NaPO3 (R3m); rev-vdW-DF2 (remark: doubtful); mean distance from the Na site to its 3 nearest neighbours: 2.329 Å